r2SCAN+rVV10 run on Sr₃Lu₄O₉ (R3, No. 146), Ti(Lu) defect (site 3 of 4), 1-in-8 replacement finished: net spin magnetic moment per cell = 1 μ_B, largest local spin magnetic moment μ_spin = 0.718 μ_B
DFT-PBEsol run on LiH₃N₃C₃O₃Cl (R3m, No. 160), Se(Cl) defect, 1-in-4 replacement finished: net spin magnetic moment per cell = 1 μ_B, largest local spin magnetic moment μ_spin = 0.407 μ_B
LDA+U run on LiNbO3-type MgTiO₃ (R3c, No. 161), Ag(Mg) defect, 1-in-8 replacement finished: net spin magnetic moment per cell = 1 μ_B, largest local spin magnetic moment μ_spin = 0.396 μ_B
optB88-vdW run on LaFeAl₂O₆ (R3, No. 146), F(O) defect (site 1 of 2), doped with 16.7% fluorine (remark: not the ground state) finished: net spin magnetic moment per cell = 4 μ_B, largest local spin magnetic moment μ_spin = 3.568 μ_B
GAM run on CaMgAsO₄F (C2/c, No. 15), P(O) defect (3-fold site), doped with 12.5% phosphorus finished: net spin magnetic moment per cell = 1 μ_B, largest local spin magnetic moment μ_spin = 0.368 μ_B
HSE12 run on AgTlRhF₆ (P312, No. 149), Tlᵢ⁰ defect, 27-atom supercell finished: net spin magnetic moment per cell = 2 μ_B, largest local spin magnetic moment μ_spin = 0.425 μ_B
BEEF-vdW run on K₂PbCr₂O₈ (R3̄m, No. 166), Pb(Cr)⁰ defect, 26-atom supercell finished: net spin magnetic moment per cell = 2.001 μ_B, largest local spin magnetic moment μ_spin = 0.388 μ_B
DFT-PBEsol run on InVO₄-V, P(O) defect (2-fold site), doped with 6.25% phosphorus finished: net spin magnetic moment per cell = 1 μ_B, largest local spin magnetic moment μ_spin = 0.426 μ_B
optPBE-vdW run on Ca₃V₂O₈ (C2/m, No. 12), Au(V) defect, 1-in-8 replacement finished: net spin magnetic moment per cell = 2.003 μ_B, largest local spin magnetic moment μ_spin = 0.433 μ_B
DFT-HSE06 run on Mg₃Nb₆O₁₁ (P3̄m1, No. 164), Ti(Nb) defect, 1-in-12 replacement (remark: doubtful) finished: net spin magnetic moment per cell = 0.500 μ_B, largest local spin magnetic moment μ_spin = 0.167 μ_B
DFT (LDA) run on stishovite (SiO2) (P42/mnm), H substituting for O, 6.25% H (remark: doubtful: the moment doesn't fit the electron count, so bands are partly filled on this k-mesh) finished: net spin magnetic moment per cell = 0.541 μ_B, largest local spin magnetic moment μ_spin = 0.110 μ_B
DFT (LDA) run on In₃GaSe₄ (Cm, No. 8), Pb(In) defect (site 3 of 3), 1-in-12 replacement (remark: doubtful) finished: net spin magnetic moment per cell = 0.160 μ_B, largest local spin magnetic moment μ_spin = 0.039 μ_B